Q: What does ωB97M-V/SMD//B3LYP-D4 give for the breaking of the Si-N bond in a cluster model of SiCN, SiF3-N(CH3)2, on reaction with HF2⁻ in the aqueous phase (plus 3 explicit H2O, etchant conc. 1 M, proceeding associatively) (remark: this method missed its lab check)?
A: The electronic energy of the adduct (third intermediate) referenced to the infinitely separated reactants is -201.9 kJ mol⁻¹, the electronic energy of the fourth transition structure (breaking of the Si–N bond) measured from the reactants at infinite separation is -131.3 kJ mol⁻¹ and the relative electronic energy of the product complex (separated reactants set to zero) is -211.6 kJ mol⁻¹.

Q: What does ωB97M-V/SMD//B3LYP-D4 give for Si-N bond breaking by H3PO4(aq) in SiCN modeled as a SiF3-NHSi(CH3)3 cluster (plus 3 explicit H2O, etchant conc. 1 M, proceeding associatively) (remark: this method missed its lab check)?
A: The electronic energy of the adduct (third intermediate) referenced to the infinitely separated reactants is -123.2 kJ mol⁻¹, the electronic energy ΔE of transition state 4 (H transfer) with respect to the free reactants is -108.8 kJ mol⁻¹, the IM4 adduct electronic energy relative to the sum of the isolated reactant energies is -107.8 kJ mol⁻¹ and the relative electronic energy of the product complex (separated reactants set to zero) is -136.5 kJ mol⁻¹.

Task: estimate the ωB97M-V/SMD//B3LYP-D4 result for the Si-O bond-breaking step in wet etching of Hf silicate by aqueous HF2⁻ (cluster model SiF3-OHf(OH)3) (plus 3 explicit H2O, etchant conc. 1 M, proceeding associatively) (remark: this method missed its lab check; includes the metal's uptake of water; the metal may hold too few waters; forms with a further bridge, which can be much lower, were left out).
Answer: electronic energy of the adduct (third intermediate) referenced to the infinitely separated reactants -192.4 kJ mol⁻¹, electronic energy of the fourth transition structure (breaking of the Si–O bond) measured from the reactants at infinite separation -122.6 kJ mol⁻¹ and relative electronic energy of the product complex (separated reactants set to zero) -175.3 kJ mol⁻¹